First-principles data

[RPBE] Zn2Ba4O (P4/nmm), (001) surface plane: E_ad of N using RPBE = -0.09 eV
[RPBE] SnNiLaSr (Pnma), (101) surface plane: E_ad of N using RPBE = -2.18 eV
[RPBE] Sc4Ru3Sn (P4/mmm), (001) surface: E_ad of N using RPBE = -1.93 eV
[RPBE] CoCaSi2 (P2_1/m), (100) surface plane: E_ad of N using RPBE = -0.25 eV
[RPBE] Ir3YB (Pc), (100) surface plane: E_ad of N using RPBE = -0.90 eV
[RPBE] Heusler InNi2Mg, (110) surface plane: E_ad of N using RPBE = -0.22 eV, E_ad of O using RPBE = -0.44 eV, ΔE_N* − ΔE_O* (RPBE) = 0.22 eV
[RPBE] Ca2ZnAl (Pmc21), (011) surface: E_ad of N using RPBE = -1.49 eV
[RPBE] HfSm2N3 (C2/m): E_ad of N using RPBE = 0.33 eV
[RPBE] Ga6Ba16O (C2), (101) surface plane: E_ad of N using RPBE = -0.87 eV
[RPBE] Mo3HfC3 (Pm-3m), (100) surface plane: E_ad of N using RPBE = -1.31 eV
[RPBE] HfTiGa4 (I-4m2), (116) surface: E_ad of N using RPBE = -1.20 eV
[RPBE] Ca2Os3Rh (P63/mmc), (0001) surface, slab: large: E_ad of N using RPBE = -0.49 eV, E_ad of O using RPBE = -0.43 eV, ΔE_N* − ΔE_O* (RPBE) = -0.07 eV
[RPBE] Co20B7 (I4), (001) surface plane, slab: large: E_ad of N using RPBE = -1.15 eV, E_ad of O using RPBE = -0.74 eV, ΔE_N* − ΔE_O* (RPBE) = -0.41 eV
[RPBE] Th2LaGeSi4 (Amm2), (010) surface plane: E_ad of N using RPBE = -0.94 eV
[RPBE] ZrFeSi (Pnma), (101) surface: E_ad of N using RPBE = -1.98 eV
[RPBE] CaLi4O (I4/mmm), (001) surface plane: E_ad of N using RPBE = -0.72 eV